DFT results

Ti2W2Os2Si3 in Ima2, no. 46 / GGA-PBE / volumetric mass density 11.78 g/cm3 / energy relative to competing phases 65 meV atom⁻¹ / crystal binding energy relative to isolated atoms 6.94 eV per atom / DOS(E_F) 0.47 per eV per atom
pyrochlore Lu2V2O7 / r2SCAN+U+rVV10 / volumetric mass density 7.77 g/cm3 / energy relative to competing phases 25 meV atom⁻¹
LiFe2O3 in P21 / r²SCAN / volumetric mass density 4.20 g/cm3 / energy relative to competing phases 62 meV atom⁻¹ / crystal binding energy relative to isolated atoms 4.94 eV per atom
manganese(II) hydrogen carbonate in Pbca, no. 61 / r2SCAN+U+rVV10 / volumetric mass density 2.78 g/cm3 / energy relative to competing phases 10 meV atom⁻¹